compound	theory	remark	0 K thermochemical threshold energy [eV]
gas-phase dissociative ionization e⁻ + SiH3Me → SiH2Me + H⁺ + 2 e⁻	ωB97M-V//ωB97X-D3(BJ)	not checked against measurements	17.42